DFT results

[r²SCAN] Sn4Si (P-3m1): magnetic moment = 0.0 μB/atom
[r²SCAN] ScCoPt2 (I4/mmm): magnetic moment = 0.5 μB/atom
[r²SCAN] Ti2MnN (P63/mmc): magnetic moment = 0.0 μB/atom
[r²SCAN] AlF (P4/mmm): magnetic moment = 0.0 μB/atom
[r²SCAN] Ti4MoC2N3 (P63/mmc): magnetic moment = 0.0 μB/atom
[r2SCAN+rVV10] LaGeO2(PO4) (P-1): magnetic moment = 0.0 μB/atom
[r2SCAN+rVV10] PdC (Cmmm): magnetic moment = 0.0 μB/atom
[r²SCAN] TaMnSi2 (Cmmm): magnetic moment = 0.0 μB/atom
[r2SCAN+U] Li3Mg2Ni2RuO8 (Fmm2): magnetic moment = 0.0 μB/atom
[r²SCAN] La2MgPtSe5 (P21/c): magnetic moment = 0.0 μB/atom
[r²SCAN] YScF6 (P21/m): magnetic moment = 0.0 μB/atom
[r2SCAN+rVV10] NbNi3P3 (Pbam): magnetic moment = 0.0 μB/atom
[r2SCAN+U+rVV10] FeZrF7 (Cmc21): magnetic moment = 0.0 μB/atom
[r²SCAN] Mn2Ti3N5 (P4/mmm): magnetic moment = 0.2 μB/atom
[r²SCAN] Co2Ge (Fmmm) (remark: the magnetic order is undecided): magnetic moment = 0.0 μB/atom
[r²SCAN] Cu4VSe4 (P-43m): magnetic moment = 0.0 μB/atom
[r²SCAN] Sc2WN4 (Pnma): magnetic moment = 0.0 μB/atom
[r2SCAN+rVV10] Te2Se2O3 (P1): magnetic moment = 0.0 μB/atom
[r²SCAN] La2AlCr2N5 (P-1) (remark: the magnetic order is undecided): magnetic moment = 0.2 μB/atom
[r2SCAN+U] NiPd2O5 (C2/m): magnetic moment = 0.0 μB/atom
[r²SCAN] Zr3MoN6 (Pna21): magnetic moment = 0.0 μB/atom
[r²SCAN] NbMn5Ru4 (Cmmm): magnetic moment = 0.0 μB/atom
[r²SCAN] ScWGe2 (Cmmm): magnetic moment = 0.0 μB/atom
[r²SCAN] LiZnScN2 (P3m1): magnetic moment = 0.0 μB/atom